{"compound": "hexagonal tungsten carbide", "space_group": "No. 187", "system": "vacancy-mediated Be diffusion, C-site substitutional–vacancy pair, vacancy also on the C site", "method": "r2SCAN meta-GGA", "remark": "not checked against measurements", "vacancy–solute binding energy, positive for attraction [eV]": 0.36}
{"compound": "bcc W asymmetric Σ27 35.4° (1 -4 1)/(-11 -4 5) grain boundary with interstitial C", "system": "site no. 26 of 77 in order of increasing energy from a machine-learning potential, 0.78 solutes per nm²", "method": "RPBE", "remark": "not checked against measurements", "segregation energy E_seg, referenced to the lowest-energy site in bulk W (negative means segregation is favorable) [eV]": -1.64}
{"compound": "amorphous Ga-Zn oxide (Ga:Zn = 1:1)", "system": "Ga atom (bonded to 4 O at 1.80 to 1.91 Å), defect-free, quenched sample 3", "method": "LAK on r2SCAN geometries", "remark": "such values missed their lab check; a learned potential made the glass; the sign means little, as η is near 1", "C_Q(⁷¹Ga) [MHz]": 14.8}
{"compound": "N on O's site near the interface of amorphous Al2O3 on bixbyite In2O3(001)", "system": "7.2 Å into the bixbyite In2O3 from interface 1", "method": "HISS", "remark": "one site in one model; the defect moves or rebonds away from this site; an unsure charge correction; the same calculation in HSE06 missed its lab check", "(+5/+4) charge-transition level measured from the valence-band top of bixbyite In2O3 [eV]": 0.97, "(+4/+2) charge-transition level measured from the valence-band top of bixbyite In2O3 [eV]": 1.95}
{"compound": "amorphous In-Ga oxide (In:Ga = 1:5)", "system": "O atom (bonded to 3 Ga; 2.80 Å from the defect) at an O vacancy (charge +2; the missing O was bonded to 1 In and 2 Ga; nearest metals Ga at 2.2 Å, In at 2.3 Å, Ga at 2.7 Å, Ga at 2.9 Å and Ga at 3.3 Å)", "method": "r2SCAN meta-GGA", "remark": "not checked against measurements; a learned potential made the glass; without the cell's charged background, about 0.2 eV higher per unit of positive charge; with the core hole its sign may differ", "O 1s XPS binding energy shift (initial-state approximation) referenced to the mean of all O sites in the defect-free film [eV]": 0.85, "O 1s BE shift (initial state only, same atom, defective minus pristine) [eV]": 0.18}
{"compound": "ligand-exchange pathway from MoI4 + Zn(C2H5)2 to Mo(C2H5)I3 + Zn(C2H5)I in the gas phase", "method": "r2SCAN-D4//ωB97X-D3(BJ)", "remark": "not checked against measurements", "Δ_rH(298 K) [kJ mol⁻¹]": -57.4}
{"compound": "MgAl2O4", "space_group": "Fd-3m", "system": "spinel structure, in tension along [100], other stresses relaxed", "method": "r2SCAN meta-GGA", "remark": "past the first instability in r2SCAN", "minimum eigenvalue of the acoustic tensor at 17.5% tensile strain [GPa]": 20.9, "minimum eigenvalue of the acoustic tensor at 20% tensile strain [GPa]": 15.8}
{"compound": "triclinic Ge4SeS3", "space_group": "No. 2", "system": "Ge-site In, ordered compound, not a random alloy, Wyckoff site 2i, 3 × S at d_avg = 2.44 Å", "method": "r2SCAN+rVV10", "net atomic charge of In from Bader analysis, defect charge state 0 [e]": 0.97, "net atomic charge of In from Bader analysis, defect charge state -1 [e]": 0.75}
{"compound": "GaP (F-43m) with Se on 3.12% of the P sites (7.7×10²⁰ cm⁻³)", "system": "periodic array of neutral dopants, at the undoped r2SCAN lattice, no spin-orbit coupling", "method": "r2SCAN meta-GGA", "remark": "the same calculation in HSE06 missed its lab check", "calculated doped-minus-undoped band gap difference using the host-like band edges [eV]": -0.009}
{"compound": "2H-MoTe2", "space_group": "P63/mmc", "system": "B on Mo's site", "method": "DD-RSH-CAM", "remark": "this charge state isn't settled", "nearest-neighbour B–Te distance, charge state 0 [angstrom]": 2.24, "Δr(B) from the lattice site, q = 0 [angstrom]": 0.98, "nearest-neighbour B–Te distance, charge state -1 [angstrom]": 2.24, "Δr(B) from the lattice site, q = -1 [angstrom]": 0.95, "nearest-neighbour B–Te distance, charge state -2 [angstrom]": 2.23, "Δr(B) from the lattice site, q = -2 [angstrom]": 0.89}
{"compound": "cubic boron arsenide", "space_group": "No. 216", "system": "constant hydrostatic P = −2 GPa, tension ∥ [100], other σ_ij relaxed, σ and ε referenced to the state under P alone", "method": "r2SCAN meta-GGA", "[010] lateral strain at a longitudinal tensile strain of 30% [%]": -0.4, "[010] lateral strain at a longitudinal tensile strain of 32.5% [%]": -0.4, "[010] lateral strain at a longitudinal tensile strain of 35% [%]": -0.3, "[010] lateral strain at a longitudinal tensile strain of 37.5% [%]": -0.4}
{"compound": "free-standing monolayer h-BN with a Stone-Wales defect and one adsorbed Sc atom", "method": "HSE06+rVV10 on r2SCAN+rVV10 geometries", "remark": "the same calculation in r2SCAN+rVV10 missed its lab check; the highest hop lies on one face, not in the crossing", "E_TS (through-sheet penetration, free atom = 0) [eV]": -0.60, "energy of the penetration transition state referenced to the adatom on the pristine sheet [eV]": -0.31}
{"compound": "F-decorated V_S near the interface between amorphous HfO2 and monolayer WS2", "system": "within 1L WS2, 1.5 Å away from interface no. 1", "method": "HSE06+D3(BJ)", "remark": "one site in one model; shallow levels aren't counted; includes a wider rearrangement of the stack; its depth differs with its charge", "energetically favored charge state with E_F at the top of the valence band of monolayer WS2 [e]": 1, "energetically favored charge state for a Fermi energy at the bottom of the conduction band of single-layer WS2 [e]": -2}
{"compound": "elementary step CH3CH(CH3)OH* ⟶ CH3C(CH3)OH* + H* on a Ru(0001) surface precovered with 2,3-dimethylbutadiene at 1.3 nm⁻²", "system": "1.59 nm² cell, dmbd: 2,3-dimethylbutadiene", "method": "optB88-vdW//rev-vdW-DF2", "remark": "the same calculation in rev-vdW-DF2 missed its lab check on clean surfaces' barriers; any barrier to entering the layer is left out", "energy of the activated complex relative to the reactant in the gas phase [eV]": -0.05}
{"compound": "amorphous SiO2 on amorphous InGaZnO4", "system": "O atom (bonded to 1 H at 0.97 Å, 1 Zn at 2.11 Å and 2 In at 2.20 to 2.42 Å; bonded to the added H; 2.0 Å into the amorphous InGaZnO4 from the interface) at an O vacancy with added H and F (charge +2; 2.9 Å into the amorphous InGaZnO4 from the interface) in a stack", "method": "HSE06 ΔSCF", "remark": "atoms' shifts narrowly missed their lab check; one small model of the interface; includes a wider rearrangement of the stack", "O 1s chemical shift from the average binding energy in the bulk-like region of the amorphous InGaZnO4 in the absence of the defect [eV]": 1.63}
{"compound": "corundum (alumina)", "system": "Hf-Si pair (Hf_Al–Si_Al), charge -1, spin 1/2, about C3 symmetry, nucleus: Si with 3 O at 1.87 Å, part of the defect and with the most spin", "method": "HSE06 hybrid DFT", "remark": "this charge is never the stable one; the isotropic part lacks core polarization", "weakest principal silicon-29 hyperfine coupling [MHz]": -829, "²⁹Si A-tensor principal component of second-largest magnitude [MHz]": -829, "largest-magnitude principal value of the ²⁹Si hyperfine tensor [MHz]": -1008}
{"compound": "bare wz-ZnO(10-10) slab", "system": "etch step *ZnCl + HCl(g) → *ZnCl-Cl + H (on 1 O), where Cl is shared with Zn (HCl splitting its H-Cl bond; once the site has reacted with 1 HCl), computational cell spanning 1.34 nm² in the surface plane", "method": "r2SCAN+rVV10", "remark": "charges from the smooth valence density", "combined Bader charge of the atoms originally in the gas phase, with the products still adsorbed [e]": 0.03}
{"compound": "amorphous SiO2 capped with amorphous ZrO2", "system": "Si atom (bonded to 3 O at 1.63 to 1.68 Å and 1 Si at 2.58 Å; 1.4 Å from the defect's centre; 2.0 Å into the amorphous SiO2 from the interface) at an O vacancy (charge 0; 3.1 Å into the amorphous SiO2 from the interface) in a stack", "method": "r2SCAN ΔSCF on HSE06 geometries", "remark": "atoms' shifts narrowly missed their lab check; one small model of the interface; the frozen core made Si's shifts 12% too large in test molecules", "Si 2p core-level shift relative to the same atom in the defect-free structure [eV]": -0.79}
{"compound": "clean (111) face of In2O3 in the bixbyite structure", "system": "etch step *OH + *OH → *O + H2O(g) (H2O forming from OH and a neighbouring OH; once the site has reacted with 2 HF), computational cell spanning 1.78 nm² in the surface plane", "method": "r2SCAN+rVV10", "remark": "not checked against measurements; a better way to the gas may need less; the product is barely a minimum", "energy required to desorb the volatile reaction product [eV]": 1.34}
{"compound": "Pca2₁ ZrO2 with 12.5% Y on cation sites, compensated by vacancies on 3.12% of O sites", "system": "-2% biaxial strain relative to the polar phase's (001) plane, lowest-energy orientation for this phase, one Zr28Y4O62 SQS cell", "method": "r2SCAN+rVV10", "volume per cation [Å^3]": 34.43, "average biaxial film stress σ_f (compressive negative) [GPa]": -2.7}
{"compound": "thermal ALD of TiSi2 on Si-terminated C54-TiSi2(111) from Ti(N(CH3)2)4, then Si2H6", "system": "doses: 10 Pa for 2 s then 100 Pa for 10 s, with 5 s purges", "method": "a mean-field microkinetic model on optB88-vdW//rev-vdW-DF2 (worse than guessing on published processes)", "remark": "this model missed its lab check; growth from the precursor alone may be false; the model has no sink for the precursor's carbon, so any that stays limits growth; saturation is unsure, as dense layers rebuild the surface; no growth of TiSi2, with solid SiC favoured; that may be false, as this functional puts deposition too far uphill; the precursor alone deposits more if its residues can form a compound", "net GPC (Si, 200 °C) [atoms/nm²]": 0.00, "net GPC (Ti, 200 °C) [atoms/nm²]": 0.00}
{"compound": "c-boron nitride", "system": "Si-vacancy pair (Si_B–v_B), charge -1, spin 1/2, about Cs symmetry, nucleus: N with 4 B at 1.56 to 1.59 Å, 2.43 Å from the atom with the most spin", "method": "HSE06 hybrid DFT", "nitrogen-14 hyperfine interaction tensor eigenvalue closest to zero [MHz]": 6.06, "principal component of A(¹⁴N) with the second-largest magnitude [MHz]": 6.14, "largest-magnitude principal value of the ¹⁴N hyperfine tensor [MHz]": 14.2, "part of the ¹⁴N hyperfine constant a_iso due to core-electron spin polarization [MHz]": -2.44}
{"compound": "cleavage of fluorine from surface-bound SiF2I2, with SiFI2 and F both staying adsorbed, on Mo5Si3(110) terminated by silicon", "method": "harmonic transition-state theory on RPBE//rev-vdW-DF2", "remark": "the path may rise further; only an estimate, as no saddle converged", "log10 of the reverse rate constant in s⁻¹ at 300 °C, per site at unit coverages": 9.1, "log₁₀ of the surface reaction probability per collision from the gas phase at 300 °C": -9.1}
{"compound": "amorphous Ga-Zn oxide (Ga:Zn = 5:1)", "system": "O atom (of a hydroxyl; neighbours Ga at 2.01 Å (which has 4 O), Ga at 2.01 Å (3 O); H at 0.970 Å; 0.97 Å from the defect) at interstitial H (charge -1; as a hydroxyl; nearest metals Ga at 2.4 Å, Ga at 2.5 Å, Ga at 2.6 Å, Ga at 3.1 Å and Ga at 3.2 Å)", "method": "LAK ΔSCF on r2SCAN geometries", "remark": "a learned potential made the glass; metals trap two of the electrons; includes a lasting rearrangement of the glass; without the cell's charged background, about 0.2 eV higher per unit of positive charge", "O 1s BE shift vs. mean O BE of the defect-free film [eV]": 1.51}
{"compound": "P42/nmc tetragonal Hf0.5Zr0.5O2, La on 12.5% of cation sites, compensating O vacancies on 3.12% of O sites", "system": "+2% biaxial strain relative to the polar phase's (111) plane, lowest-energy orientation for this phase, one Hf14Zr14La4O62 SQS cell", "method": "HSE06 on r2SCAN+rVV10 geometries", "remark": "not checked against measurements; the tetragonal cell is distorted, and is tetragonal only on average", "calculated bandgap (counting any defect levels) [eV]": 5.50}
{"compound": "amorphous Ga-Zn oxide (Ga:Zn = 2:1)", "system": "Zn atom (bonded to 3 O at 1.86 to 1.93 Å), defect-free, quenched sample 8", "method": "r2SCAN with semicore states", "remark": "such values missed their lab check; a learned potential made the glass", "⁶⁷Zn quadrupolar coupling constant C_Q [MHz]": 51.6}
{"compound": "GaF3(01-12) at its fivefold site", "system": "ligand transfer F* + SiCl3(CH3) → Cl* + SiFCl2(CH3), which hands Cl to a top Ga atom (originally bonded to 5 F), simulation cell with a 2.01 nm² cross-section parallel to the surface", "method": "ωB97M-V//r2SCAN+rVV10", "remark": "not checked against measurements", "adsorption energy of the unreacted molecule (negative = exothermic) [eV]": -0.85, "energy of the adsorbed products relative to the separated reactants, before desorption [eV]": -1.45}
{"compound": "initially bare Si(100), with buckled dimers (p(2×2)), then modified (added H: 6.8 per nm²)", "system": "recoil ejection of SiH from the surface, kick along the outward normal to the group SiH as a whole, which has 3 Si-Si bonds to the surface and whose Si lies 1.40 Å below the highest atom, 1.18 nm² cell at 0 K", "method": "RPBE on r2SCAN geometries", "remark": "the same calculation in r2SCAN missed its lab check on differences between elements' cohesive energies", "single-point removal energy of neutral SiH with no geometry optimization [eV]": 6.42}
{"compound": "H2C2O4-mediated scission of the Hf–O bond of the HfO2 cluster model Hf(OH)3-OHf(OH)3 in water", "system": "1 M etchant, 3 more waters treated explicitly, bond from the metal to the incoming group forms first", "method": "ωB97M-V/C-PCM//B3LYP-D4", "remark": "this method missed its lab check; in ωB97M-V/SMD it lies below a neighboring minimum, so is no barrier from that side; includes the metal's uptake of water; the metal may hold too few waters; forms with a further bridge, which can be much lower, were left out", "ΔG of TS1 for Hf-O bond formation at 25 °C with respect to the separate reactants [kJ mol⁻¹]": -130.4}
{"compound": "bare Ir(111)", "system": "ordered monolayer of the thiol C10H5F17S (R-SH → RS* + ½ H2, R = 1H,1H,2H,2H-perfluorodecyl), 2.24 molecules per nm², 1 per cell", "method": "r2SCAN+rVV10 on rev-vdW-DF2 geometries", "remark": "not checked against measurements; a thicker slab probably binds a little more strongly", "ΔE_rxn per molecule (vs uncoated surface + gas, negative if favourable) [eV]": -2.76}
{"compound": "cubic aluminum", "space_group": "No. 225", "system": "Si_Al-H_i pair, 108-site supercell, pair distance 1.91 Å, no shared host neighbors, H coordinated to 3 Al", "method": "RPBE on rescaled r2SCAN geometries", "remark": "not checked against measurements", "binding energy (positive for attraction) [eV]": -0.053}
{"compound": "Si(ads) on the Nb (110) facet", "system": "lowest-energy site at a coverage of 1.6 Si/nm²", "method": "rev-vdW-DF2", "vertical position of Si above the clean surface's outermost atoms [angstrom]": 1.69, "distance between Si and the closest Nb atom [angstrom]": 2.49, "Bader charge of the silicon atom [e]": -0.65}